{"formula": "Pb6S2TeSe3", "sg": "Amm2", "xc": "r²SCAN", "ΔEf [eV/atom]": -0.63}
{"formula": "AgAsF4", "sg": "P4/mmm", "xc": "GGA-PBEsol", "cell volume per atom [Å^3/atom]": 12.9}
{"formula": "strontium iridium germanide (SrIrGe3)", "sg": "Fmm2", "xc": "GGA-PBEsol", "density of states within about 0.4 eV of the Fermi energy [states/eV per atom]": 0.367}
{"formula": "BeTe", "sg": "F-43m", "experiment": "band gap 2.8 eV (indirect)", "xc": "AM05", "calculated band gap [eV]": 2.00}
{"formula": "Hf2ZrCN", "sg": "R3m", "xc": "PET-MAD-S 1.6 (machine-learned potential)", "ΔEf [eV/atom]": -1.26}
{"formula": "Y2Pd2CdHgGe4", "sg": "C222", "xc": "AM05", "cell volume per atom [Å^3/atom]": 19.2}
{"formula": "MgLaPd2 intermetallic", "sg": "P4/mmm", "xc": "r2SCAN+SOC", "mean Fermi speed [10⁵ m/s]": 5.923}
{"formula": "baddeleyite-type NbNO", "sg": "P21/c", "case": "+1.5% biaxial strain in the (010) plane, other dimensions held", "xc": "r²SCAN", "average nearest-neighbor distance ⟨dNN⟩ [Å]": 2.012, "minimum distance from N to its nearest neighbors [Å]": 2.054, "maximum first-shell N–neighbour separation r_max [Å]": 2.261}
{"formula": "Cd2Zn3Se2Te3", "sg": "R3m", "xc": "HSE06", "calculated minimum direct energy gap [eV]": 1.122, "hole eff. mass (directional harmonic avg.) [m_e]": 0.312}
{"formula": "calcium indium oxide (CaIn2O4)", "sg": "Fd-3m", "xc": "HSE06+BSE", "BSE refractive index at 589 nm": 2.050}
{"formula": "Ba3SrNi4Si4", "sg": "I4mm", "xc": "MACE-MPA-0 (machine-learned potential)", "cell volume per atom [Å^3/atom]": 26.7}
{"formula": "Sc2ZrZn intermetallic", "sg": "P4/mmm", "xc": "r²SCAN", "remark": "without LO-TO splitting", "highest Γ-point phonon frequency [1/cm]": 196}